Crystal & Symmetry & System & Theory & Remark & Result \\
\hline
TiSe2 & - & neutral Se vacancy in a sheet, 36-atom cell, Ti-rich & PET-OMat-S (machine-learned potential) & - & energy of formation -0.30 eV \\
NbS$_{2}$ & - & neutral sulfur vacancy in a sheet, 36-atom cell & r2SCAN meta-GGA & - & electronic density of states near the Fermi level (within about 0.4 eV) 0.506 states/eV per atom \\
Se & P3121 & neutral Cu interstitial, 27-atom cell & DFT-LDA & - & calculated E$_{gap}$ (HOMO-LUMO) 0.000 eV \\
NiAs-type CrSb(10-10) & No. 194 & 13.9 Å film & r2SCAN meta-GGA & doubtful: a reported test of magnetic order or of stability may not show what is said of it & net spin moment 1.53 μ_B/atom \\